Within r2SCAN+D3(BJ), monoclinic C<sub>14</sub>H<sub>18</sub>Ag<sub>2</sub>Cl<sub>4</sub>N<sub>2</sub> (space group C2/m, monoclinic) is found to have a formation energy of -0.19 eV/atom.
Within HSE06, orthorhombic Ag<sub>2</sub>SnSe<sub>2</sub>Te (space group Cmc2<sub>1</sub>, orthorhombic) is found to have a formation energy of -0.29 eV/atom.